compound & case & theory & remark & result \\
\hline
model SiOCH: methylated a-SiO2, 2.8 Si-CH3 nm⁻², 1.4 OH nm⁻² & reaction Ru(chd)(CO)3 → Ru(chd)(CO)2* + CO (Ru(chd)(CO)3 = tricarbonyl(1,3-cyclohexadiene)ruthenium) at a full inhibitor layer of (dimethylamino)trimethylsilane (bound by SiMe3(NMe2) + H* → SiC3H9* + C2H7N; 0.7 per nm²), 10 Pa gas pressure, 1.45 nm² cell & transition-state theory on rev-vdW-DF2//r2SCAN+rVV10 & not checked against measurements; one patch of a glass that a learned potential made; the slab may have a lower form; with estimated vibrations & activation energy for reaction out of the adsorbed state from the Arrhenius equation at 250 °C 1.72 eV; log10 of the first-order rate constant for reaction of the adsorbed species, in s⁻¹, at 250 °C -3.9; log10 of the probability of reaction per gas-surface collision at 250 °C -17.5 \\
(0001) surface of β-Si3N4 with 6.0 OH and 6.0 NH groups per square nanometre & reaction OH* + Hacac → acac* + H2O (Hacac = acetylacetone (enol)), 10 Pa gas pressure, 1.50 nm² cell & transition-state theory on ωB97M-V//r2SCAN+rVV10 & r2SCAN+rVV10 missed its lab check on sticking probabilities; the slab has a lower form & activation energy for reaction out of the adsorbed state from the Arrhenius equation at 250 °C 2.19 eV; log10 of the first-order rate constant for reaction of the adsorbed species, in s⁻¹, at 250 °C -9.6; decadic logarithm of the reverse reaction rate constant, k in s⁻¹, at 250 °C -5.7; log10 of the probability of reaction per gas-surface collision at 250 °C -19.7 \\